First-principles data

(H3O)Al(H5O2)F5·2H2O (space group Pc), (101) surface, outermost layer HF, subsurface H and, on the other side, outermost layer F, subsurface HO / r2SCAN+rVV10 / averaged surface energy E_surf: 0.50 J m-2 / azimuthally averaged mean surface stress (tensile > 0): 0.3 N/m
La4Se3S (space group Cmmm), (110) surface, outermost layer half a plane of La, subsurface SeS and, on the other side, outermost layer half a plane of La, subsurface 2 Se / r2SCAN+rVV10 / averaged surface energy E_surf: 1.35 J m-2 / azimuthally averaged mean surface stress (tensile > 0): 0.0 N/m
SnNiTe (space group Pmn21), (011) surface, outermost layer half a plane of Te, subsurface Te and 2 Ni and, on the other side, outermost layer half a plane of Te, subsurface Sn / r²SCAN / averaged surface energy E_surf: 0.70 J m-2 / azimuthally averaged mean surface stress (tensile > 0): 1.1 N/m
Ti3B4 (space group Immm), (011) surface, outermost layer Ti, subsurface B and, on the other side, outermost layer Ti, subsurface Ti and B / r²SCAN / averaged surface energy E_surf: 3.84 J m-2 / azimuthally averaged mean surface stress (tensile > 0): 1.4 N/m
Ag2CdSnTe3S (space group Cm), (11-1) surface, ending in Ag over Te and, on the other side, ending in Te over Sn / r2SCAN+rVV10 / averaged surface energy E_surf: 0.42 J m-2 / azimuthally averaged mean surface stress (tensile > 0): 0.6 N/m
CsCl-type RhHf, (111) surface, outermost layer Rh, subsurface Hf and, on the other side, outermost layer Hf, subsurface Rh / r²SCAN / averaged surface energy E_surf: 1.97 J m-2 / azimuthally averaged mean surface stress (tensile > 0): 2.4 N/m
Ni7Ir (space group Fm-3m), (100) surface, ending in Ni3Ir over 4 Ni and, on the other side, ending in 4 Ni over Ni3Ir / r²SCAN / averaged surface energy E_surf: 2.55 J m-2 / azimuthally averaged mean surface stress (tensile > 0): 2.3 N/m
PdP2O6 (space group Pmna), (010) surface, ending in half a plane of Pd over 2 O / r²SCAN / averaged surface energy E_surf: 0.56 J m-2 / lowest empty surface level below the bottom of the conduction band: 0.98 eV / azimuthally averaged mean surface stress (tensile > 0): -0.1 N/m
SnSr3S4 (space group I4/mmm), (101) surface, outermost layer SnS, subsurface SrS and, on the other side, outermost layer SrS, subsurface SrS and SrS / r2SCAN+rVV10 / averaged surface energy E_surf: 0.69 J m-2 / azimuthally averaged mean surface stress (tensile > 0): 0.4 N/m
Ti3La6O5Se9 (space group C2/m), (100) surface, outermost layer half a plane of Se, subsurface Se and La and, on the other side, outermost layer half a plane of Se, subsurface LaSe2 / r²SCAN / averaged surface energy E_surf: 0.69 J m-2 / azimuthally averaged mean surface stress (tensile > 0): 0.3 N/m
Rh14Sr5B10 (space group Fmmm), (001) surface, outermost layer 3 Rh, subsurface 2 B and Sr and, on the other side, outermost layer Sr, subsurface 2 B / r²SCAN / averaged surface energy E_surf: 2.02 J m-2 / azimuthally averaged mean surface stress (tensile > 0): -0.1 N/m
Al10Ru2Gd (space group Cmcm), (110) surface, outermost layer 2 Al, subsurface Al and, on the other side, outermost layer 3 Al, subsurface 2 Al / r²SCAN / averaged surface energy E_surf: 1.59 J m-2 / azimuthally averaged mean surface stress (tensile > 0): 2.2 N/m
V4GeC2As (space group P-6m2), (0001) surface, outermost layer As, subsurface V and, on the other side, outermost layer V, subsurface C, V and Ge / r²SCAN / averaged surface energy E_surf: 1.97 J m-2 / azimuthally averaged mean surface stress (tensile > 0): 4.9 N/m
Al3Cu2IrY3 (space group P-62m), (11-20) surface, outermost layer Al, subsurface 2 Y and, on the other side, outermost layer 2 Al, subsurface IrCu2 / r²SCAN / averaged surface energy E_surf: 1.38 J m-2 / azimuthally averaged mean surface stress (tensile > 0): 0.4 N/m
SrMn7O12 (space group Im-3), (100) surface, ending in SrMn3O4 over 4 O and, on the other side, ending in 4 O over 4 Mn / r²SCAN / averaged surface energy E_surf: 1.53 J m-2 / azimuthally averaged mean surface stress (tensile > 0): 2.0 N/m
Cu3O2AsF6 (space group C2/m), (100) surface, outermost layer 2 F, subsurface F and, on the other side, outermost layer O, subsurface 2 Cu / r2SCAN+rVV10 / averaged surface energy E_surf: 0.63 J m-2 / azimuthally averaged mean surface stress (tensile > 0): 0.2 N/m
Sn2CuAs3 (space group Cc), (11-1) surface, outermost layer half a plane of CuSn, subsurface As and, on the other side, outermost layer half a plane of CuSn, subsurface 2 As / r2SCAN+rVV10 / averaged surface energy E_surf: 0.82 J m-2 / azimuthally averaged mean surface stress (tensile > 0): 1.8 N/m
CdRb4Br6 (space group R-3c), (01-12) surface, outermost layer Br, subsurface 2 Rb and, on the other side, outermost layer Br, subsurface Rb / r2SCAN+rVV10 / averaged surface energy E_surf: 0.29 J m-2 / filled surface-state position with respect to the VB maximum: 0.71 eV / azimuthally averaged mean surface stress (tensile > 0): 0.1 N/m
Co3Fe (space group P4/mmm), (001) surface, outermost layer Co, subsurface Co and Co and, on the other side, outermost layer Co, subsurface Co and Fe / r²SCAN / averaged surface energy E_surf: 2.71 J m-2 / azimuthally averaged mean surface stress (tensile > 0): 2.7 N/m
Al2Fe6B (space group P-62m), (0001) surface, outermost layer Fe3Al2, subsurface Fe3B and, on the other side, outermost layer Fe3B, subsurface Fe3Al2 / r²SCAN / averaged surface energy E_surf: 2.40 J m-2 / azimuthally averaged mean surface stress (tensile > 0): 1.2 N/m
Ni4ZnO8 (space group R-3m), (0001) surface, outermost layer Zn, subsurface 4 O and, on the other side, outermost layer 4 O, subsurface 4 Ni / r²SCAN / averaged surface energy E_surf: 1.00 J m-2 / azimuthally averaged mean surface stress (tensile > 0): -0.1 N/m
YScMg2Ag4 (space group R-3m), (10-11) surface, ending in Y over Ag and, on the other side, ending in Ag over Mg / r²SCAN / averaged surface energy E_surf: 1.25 J m-2 / azimuthally averaged mean surface stress (tensile > 0): 1.0 N/m
CrBeCe3S7 (space group P63), (10-11) surface, outermost layer S, subsurface Be, half a plane of S, S and Ce and, on the other side, outermost layer S, subsurface half a plane of S and Cr / r²SCAN / averaged surface energy E_surf: 0.59 J m-2 / azimuthally averaged mean surface stress (tensile > 0): 0.6 N/m
Y3Ge4 (space group Cmcm), (010) surface, outermost layer 2 Ge, subsurface Y and, on the other side, outermost layer Y, subsurface 2 Ge / r²SCAN / averaged surface energy E_surf: 1.00 J m-2 / azimuthally averaged mean surface stress (tensile > 0): 1.0 N/m
BaAl2O4 (space group P6322), (10-10) surface, ending in Ba2O2 over Al2O and, on the other side, ending in Al2O over 2 O / r²SCAN / averaged surface energy E_surf: 1.34 J m-2 / filled surface-state position with respect to the VB maximum: 0.91 eV / lowest empty surface level below the bottom of the conduction band: 0.21 eV / azimuthally averaged mean surface stress (tensile > 0): 0.2 N/m
ZrAl8C7 (space group R-3m), (10-11) surface, ending in Zr over Al and, on the other side, ending in Al over C, Al, C, Al, C, Al, C, Al, C, Al and C / r²SCAN / averaged surface energy E_surf: 2.19 J m-2 / azimuthally averaged mean surface stress (tensile > 0): -0.3 N/m